| crystal | symmetry | method | heat of formation [eV atom⁻¹] |
|---|---|---|---|
| GePS | P2221 | r2SCAN+D4 | -0.22 |